Calculated properties

Task: estimate the PBEsol result for cubic CaSiF6 [Fm-3m].
Answer: Poisson's ratio (Hill average) 0.316, longitudinal speed of sound in a polycrystal 6.489 km/s, transverse speed of sound in a polycrystal 3.364 km/s and elastic Debye temperature 452.3 K

Task: estimate the CAM-B3LYP result for monoclinic RuPSe [P21/c].
Answer: calculated band gap 3.40 eV